At the HISS level, F_O in a-InGaZnO4 (oxygen site, original nearest neighbors: Ga 1.82 Å, Zn 2.01 Å, In 2.11 Å) (remark: a learned potential made the glass; not checked against measurements; one site in one model) shows a reaction energy of filling the O vacancy (negative if favourable) (from ½F2, charge 0 when empty and +1 when filled, Fermi level at the conduction band minimum) of -4.11 eV and a reaction energy of filling the O vacancy (negative if favourable) (from ½F2, charge +2 when empty and +1 when filled, Fermi level at the conduction band minimum) of -5.07 eV. According to ωB97M-V//ωB97X-D3(BJ), the loss of S⁻ from WSCl3 on gas-phase electron attachment to leave neutral WCl3 (remark: not checked against measurements) has a thermochemical threshold energy at 0 K of 2.63 eV. According to LDA, a WS2(bottom)/MoS2(middle)/WS2(top) trilayer in AbA CaC AcA registry (stacking sequence read from the bottom up, capital letters denote anions, lattice-matched by strain) (remark: not checked against measurements) has a valence band maximum relative to the vacuum above of -5.401 eV and a conduction band minimum relative to the vacuum above of -4.397 eV. According to rev-vdW-DF2, the band of the Si-H stretch of SiH bonded to two C and Si (one mode per cell) at the reacting site after the step CH3(g) + H* → CH4(g) (at a surface Si atom) on H-covered 3C-SiC(001)-2×1 (1.5 nm² supercell) (remark: not checked against measurements; the product may have lower forms) has an infrared intensity (per cell, field normal to the surface) of 11 km/mol. At the r²SCAN level, a Re dopant on a Si site (Re_Si) in α-quartz silica (net spin moment: 4 μB for charge -1, 3 μB for charge -2, metastable defect configuration for charge -1) (remark: a lower electronic state was found; one vibration describes it poorly; such values missed their lab check) shows a Huang Rhys factor (charge -1, from the geometry of charge -2) of 71, an effective phonon energy (charge -1, along the -1/-2 configuration coordinate) of 36 meV, an effective phonon energy (charge -2, along the -1/-2 configuration coordinate) of 41 meV and an emission width at 0 K (hole capture at charge -2) of 0.51 eV. According to rev-vdW-DF2, CH2ICHO on Ru(0001) (remark: this method missed its lab check; some starts fell apart, so it may be short-lived) has an adsorption energy (negative if bound) of -2.14 eV and a formation energy (against H2O(g), CH4(g), HI(g) and H2(g)) of 1.01 eV. At the ωB97X-D3(BJ) level, gaseous RuO3(OSi(NH2)3)(OH) (remark: a species has a lower, rearranged form) shows a dipole moment of 3.88 D. According to r2SCAN+rVV10, hexafluoroacetylacetone (enol) adsorbed on Si(100)-(2×1), with one H on each dimer atom (intact molecule, surface coverage 0.85 nm^-2) (remark: at best metastable, as a reacted form is lower in r2SCAN+rVV10) has a shortest nonbonded distance from adsorbate O to surface H of 2.67 Å. At the HISS + transition-state theory with r2SCAN prefactors level, oxygen vacancy in amorphous In–Ga–Zn–O (In:Ga:Zn = 2:1:2) (structure 3, 161 atoms per cell) (remark: a learned potential made the glass; not checked against measurements) shows a log10 of the defect's diffusivity in cm²/s (charge +2, at 100 °C) of -22.5, a log10 of the defect's diffusivity in cm²/s (charge +2, at 200 °C) of -18.0, a log10 of the defect's diffusivity in cm²/s (charge +2, at 300 °C) of -15.0 and a log10 of the defect's diffusivity in cm²/s (charge +2, at 400 °C) of -12.9. According to r2SCAN-D4//ωB97X-D3(BJ), the gas-phase dissociative ionization e⁻ + PHMe2 → PHMe⁺ + CH3 + 2 e⁻ (remark: not checked against measurements) has a thermochemical threshold energy at 0 K of 11.68 eV. According to LC-ωPBE-D3(BJ)/SMD//B3LYP-D4, the aqueous cleavage of the Si-Si bond of Si(OSiH3)(SiH3)(OH)-SiH3 (a cluster model of silicon with oxygen) by OH⁻ (3 additional explicit water molecules, 1 M etchant, associative mechanism) (remark: this method missed its lab check) has a Gibbs energy barrier at 25 °C (largest rise from the reactants or any minimum reached first) of 53.9 kJ/mol and a log10 of the Eyring rate per bond in s⁻¹ (25 °C, 1 mol/L of etchant) of 3.4. At the r²SCAN level, an In atom (neighbours O at 2.09, 2.15, 2.20, 2.28 and 2.35 Å; H at 1.97 Å; nearest metal In at 3.36 Å; 1.97 Å from the defect) at an O vacancy holding one H (charge +1; as H on metal; the missing O was bonded to 4 In; nearest metals In at 2.1 Å, In at 2.1 Å, In at 2.4 Å, In at 2.5 Å and In at 3.6 Å) in amorphous In-Zn-O with In:Zn = 1:1 (remark: not checked against measurements; a learned potential made the glass; without the cell's charged background, about 0.2 eV higher per unit of positive charge; with the core hole its sign may differ) shows an initial-state In 1s binding-energy shift (relative to its element's mean in the defect-free film) of 0.11 eV and an initial-state In 1s binding-energy shift (relative to the same atom without the defect) of 0.43 eV. According to DD-PBE0, amorphous gallium zinc oxide (1:5 Ga:Zn) with one O replaced by N (site: O, original bonds: O–Ga 1.82 Å, O–Ga 1.84 Å, O–Zn 1.98 Å) (remark: a learned potential made the glass; not checked against measurements, and a related check on crystals missed; a single hole may be bound too weakly; one site in one model) has a transition level below conduction band (+1/0) of 2.88 eV, a transition level below conduction band (0/-1) of 1.69 eV, a transition level above valence band (+1/0) of 0.71 eV and a transition level above valence band (0/-1) of 1.89 eV. At the optB88-vdW//r2SCAN+rVV10 level, Mo(CO)6 adsorbed on a full inhibitor layer of acetylacetone (enol) (bound by Hacac → C5H7O2* + ½ H2; 3.3 per nm²) on bare Mo(110) (1.54 nm² cell) (remark: not checked against measurements) shows a molecular adsorption energy (negative if bound) of -0.57 eV. According to r2SCAN+rVV10//rev-vdW-DF2, BH2Cl* → BHCl* + H* on Rh(211) (remark: not checked against measurements; the slab's lower magnetic state isn't used) has a reaction energy (each species adsorbed separately) of -0.44 eV. According to r²SCAN, F on O's site next to interstitial H in monoclinic HfO2 (space group P21/c) (charge -2, at a 4-fold site of O, C1 symmetry, local vibrational mode: the 3rd highest of 3) has a share of the mode's kinetic energy (on the defect's H) of 0.96. According to r2SCAN-D4//ωB97X-D3(BJ), the gas-phase dissociation SnMe3(O2CH) → SnMe2(O2CH) + CH3 (remark: not checked against measurements) has a bond dissociation energy at 0 K of 2.68 eV. At the HSE06 on r2SCAN+rVV10 geometries level, a free-standing (112) film of 8 cation layers cut from tetragonal (P42/nmc) Hf0.5Zr0.5O2 (indexed on a 3.6 × 3.6 × 5.2 Å cell, Hf and Zr in alternate planes, at -1.5% biaxial strain, bare) (remark: not checked against measurements) shows a surface energy (mean of both faces, relative to the equally strained crystal) of 1.6 J/m2, an energy relative to the bulk monoclinic (P21/c) phase without strain of 574.6 meV per cation, an energy of the equally strained crystal that it was cut from relative to the bulk monoclinic (P21/c) phase without strain of 138.0 meV per cation and a magnitude of the difference between its faces' vacuum levels of 0.05 eV. At the B2GP-PLYP-D3(BJ)//ωB97X-D3(BJ) level, the gas-phase dissociation SiH(OMe)2 → SiH(OMe) + OCH3 (remark: not checked against measurements) shows a bond dissociation energy at 0 K of 3.39 eV. At the harmonic transition-state theory on r2SCAN+rVV10//rev-vdW-DF2 level, *TiCl4 + *AlCl3 → *AlCl4 + *TiCl3 on Al-terminated Al3Ti(110) (remark: the same calculation in rev-vdW-DF2 missed its lab check on barriers; the program warned about an electronic state; close to its periodic image, so may depend on the cell's size; only an estimate, as no saddle converged) shows a log10 of the forward rate constant in s⁻¹ (200 °C, per site at unit coverages) of 0.4, a log10 of the forward rate constant in s⁻¹ (300 °C, per site at unit coverages) of 2.7 and a log10 of the forward rate constant in s⁻¹ (400 °C, per site at unit coverages) of 4.2. According to HSE06 on r2SCAN+rVV10 geometries, antipolar Pbca-ZrO2 with 12.5% of the host cations replaced by titanium (cell and ions relaxed to zero stress, single Zr28Ti4O64 SQS cell) (remark: not checked against measurements) has an energy relative to the polar Pca21 phase of 4.4 meV per formula unit. According to RPBE//rev-vdW-DF2, N(CH3)3 adsorbed on Ir(111) (remark: the same calculation in rev-vdW-DF2 missed its lab check) has an adsorption energy (negative if bound) of -0.16 eV and a formation energy (against CH4(g), NH3(g) and H2(g)) of 3.01 eV. At the scalar-relativistic ωB97M-V level, a free pair of neutral rhodium and lanthanum atoms (most stable electronic state found within the spin-unrestricted approach) (remark: unlike r2SCAN's) shows a net number of unpaired spins (0.7 Å apart) of 4. At the transition-state theory on optB88-vdW//r2SCAN+rVV10 level, MoCl5 adsorbed on a full inhibitor layer of iodoethane (bound by EtI + H* → C2H5* + HI; 4.5 per nm²) on a-Al2O3 (7.2 OH/nm²) (10 Pa gas pressure, 1.11 nm² cell) (remark: not checked against measurements; one patch of a glass that a learned potential made; the slab has a lower form; with estimated vibrations) shows a log10 of the equilibrium fractional coverage by the intact molecule, ignoring reactions (400 °C) of -5.5. According to PBEsol ΔSCF on r2SCAN+rVV10 geometries, an O atom (in C3H5O2; bonded to C; accepting 2 H bonds from O) of reacted EtCOOH (split into C3H5O2 (on Zr) and H (on O)) on hydroxylated m-ZrO2(-111) at a bridging OH coverage of 4.5 nm⁻² (coverage 0.75 × 10¹⁴ cm⁻²) (remark: not checked against measurements; other products may be lower) has a core-level O 1s binding-energy shift (relative to O bonded to C in gaseous EtCOOH) of -1.74 eV. According to PBE0-D3(BJ), gaseous GeH3(OSiMe3) has a dipole moment of 0.77 D, a HOMO energy of -7.85 eV, a calculated HOMO-LUMO gap of 7.54 eV, a zero-point energy of 363.8 kJ/mol, a standard entropy at 298 K of 442 J/(mol K) and a harmonic wavenumber of the strongest infrared band of 846 cm-1. According to ωB97M-V//ωB97X-D3(BJ), the gas-phase silylation Ti(N(CH3)2)2Cl2 + SiH4 → Ti(N(CH3)2)2(SiH3)Cl + HCl (remark: not checked against measurements) has a reaction enthalpy at 298 K of 175.4 kJ/mol, a Gibbs energy of reaction at 100 °C and 1 bar of 172.2 kJ/mol, a Gibbs energy of reaction at 200 °C and 1 bar of 171.5 kJ/mol, a Gibbs energy of reaction at 300 °C and 1 bar of 170.6 kJ/mol and a Gibbs energy of reaction at 400 °C and 1 bar of 169.7 kJ/mol. At the ωB97M-V//PBE0-D3(BJ) level, the gas-phase reaction CH2CHNCH2 → CH2NH + C2H2 (remark: not checked against measurements) shows a reaction enthalpy at 298 K of 154.6 kJ/mol. At the PBEsol level, (10-13)[1-210] symmetric tilt grain boundary in hcp Zr (remark: the same calculation in r2SCAN missed its lab check) shows a grain boundary energy of 0.251 J/m². According to ωB97M-V//ωB97X-D3(BJ), the homogeneous gas-phase reaction in which Si(CH3)3(N(CH3)2) exchanges a ligand with Si2H6 to yield SiH(CH3)2(N(CH3)2) and CH3SiH2SiH3 has a Eckart tunneling factor at the highest transition state (100 °C) of 1.1, a Eckart tunneling factor at the highest transition state (200 °C) of 1.1, a Eckart tunneling factor at the highest transition state (300 °C) of 1 and a Eckart tunneling factor at the highest transition state (400 °C) of 1. At the rev-vdW-DF2 level, CH3CH(CH3)NCH2 adsorbed on Al/Co-terminated CoAl(110) (remark: this method missed its lab check on binding energies) shows a harmonic free energy of adsorption at 10 Pa (200 °C) of -0.73 eV, a harmonic free energy of adsorption at 10 Pa (300 °C) of -0.44 eV and a harmonic free energy of adsorption at 10 Pa (400 °C) of -0.15 eV.